Computed values

According to r²SCAN, the Si_Hf defect in La₀.₁₈₁₈Hf₀.₁₈₁₈O₀.₆₃₆₄ glass (averaged over sites, E_F = E_VBM, μ_Si from elemental Si and μ_Hf from hcp Hf) (remark: the same calculation in HSE06 failed its lab check; a learned potential made the glass) has a formation energy in charge state +1 of 2.31 eV, a formation energy in charge state 0 of 2.36 eV, a formation energy in charge state -1 of 6.07 eV and a formation energy in charge state -2 of 9.83 eV.

According to HSE, the Nᵢ defect in Ti₀.₃₃₃₃O₀.₆₆₆₇ glass (avg. over sites, E_F = 0 at the VBM, N₂ molecule reference) (remark: this method failed its lab check; a learned potential made the glass) has a formation energy in charge state +1 of 1.13 eV, a formation energy in charge state 0 of 3.48 eV, a formation energy in charge state -1 of 6.40 eV, a formation energy in charge state -2 of 10.16 eV and a formation energy in charge state -3 of 12.59 eV.

According to r²SCAN, the Caᵢ defect in Al₀.₄O₀.₆ glass (E_F = E_VBM, μ_Ca = E(fcc Ca) per atom, average over sites) (remark: the same calculation in HSE06 failed its lab check; a learned potential made the glass) has a formation energy in charge state +2 of -6.47 eV, a formation energy in charge state +1 of -2.58 eV and a formation energy in charge state 0 of 1.11 eV.

At the HSE level, the Oᵢ defect in In₀.₄O₀.₆ glass (avg. over sites, E_F = 0 at the VBM, O₂ molecule reference) (remark: this method failed its lab check; a learned potential made the glass) shows a formation energy in charge state +1 of -0.17 eV, a formation energy in charge state 0 of 0.63 eV, a formation energy in charge state -1 of 3.23 eV and a formation energy in charge state -2 of 4.73 eV.

According to HSE, the Nᵢ defect in Ta₀.₂₈₅₇O₀.₇₁₄₃ glass (avg. over sites, E_F = 0 at the VBM, N₂ molecule reference) (remark: this method failed its lab check; a learned potential made the glass) has a formation energy in charge state +1 of 1.03 eV, a formation energy in charge state 0 of 3.50 eV, a formation energy in charge state -1 of 6.59 eV, a formation energy in charge state -2 of 9.94 eV and a formation energy in charge state -3 of 12.37 eV.

At the HSE level, the Cl_O defect in Zn₀.₂Sn₀.₂O₀.₆ glass (mean across sites, Fermi energy at the valence band edge, with molecular Cl₂ and molecular O₂ as reference states) (remark: this method failed its lab check; a learned potential made the glass; only 3 of 6 sites gave a value; the carrier often lies away from the defect) shows a formation energy in charge state 0 of 2.83 eV.

At the HSE level, the Hᵢ defect in Si₀.₃₃₃₃O₀.₆₆₆₇ glass (avg. over sites, E_F = 0 at the VBM, H₂ molecule reference) (remark: this method failed its lab check; a learned potential made the glass; HSE06 spreads holes too much in silica) shows a formation energy in charge state +1 of -2.94 eV, a formation energy in charge state 0 of 2.17 eV and a formation energy in charge state -1 of 6.29 eV.

According to HSE, the Clᵢ defect in Hf₀.₁₆₆₇Si₀.₁₆₆₇O₀.₆₆₆₇ glass (avg. over sites, E_F = 0 at the VBM, Cl₂ molecule reference) (remark: this method failed its lab check; a learned potential made the glass) has a formation energy in charge state +1 of -0.83 eV, a formation energy in charge state 0 of 1.05 eV and a formation energy in charge state -1 of 2.29 eV.

At the r²SCAN level, Sr on Si's site in amorphous Si3N4 (mean over sites, Fermi level at the valence band's top, against fcc Sr and Si) (remark: the same calculation in HSE06 failed its lab check in oxides; a learned potential made the glass) shows a formation energy in charge state 0 of 3.49 eV, a formation energy in charge state -1 of 4.29 eV and a formation energy in charge state -2 of 5.34 eV.

At the r²SCAN level, Te on Ga's site in amorphous InGaZnO4 (mean over sites, Fermi level at the valence band's top, against trigonal Te and α-Ga) (remark: the same calculation in HSE06 failed its lab check; a learned potential made the glass) shows a formation energy in charge state +3 of 0.67 eV, a formation energy in charge state +2 of 1.56 eV and a formation energy in charge state +1 of 1.82 eV.

At the r²SCAN level, the Fᵢ defect in Te₀.₃₃₃₃O₀.₆₆₆₇ glass (avg. over sites, E_F = 0 at the VBM, F₂ molecule reference) (remark: the same calculation in HSE06 failed its lab check; a learned potential made the glass) shows a formation energy in charge state 0 of -1.45 eV and a formation energy in charge state -1 of -1.08 eV.

According to r²SCAN, the W_Hf defect in Hf₀.₃₃₃₃O₀.₆₆₆₇ glass (site-averaged value, E_F = E_v, elemental references W (A2, bcc) and Hf (A3, hcp)) (remark: the same calculation in HSE06 failed its lab check; a learned potential made the glass) has a formation energy in charge state +2 of 1.13 eV, a formation energy in charge state +1 of 3.45 eV, a formation energy in charge state 0 of 6.37 eV and a formation energy in charge state -1 of 10.03 eV.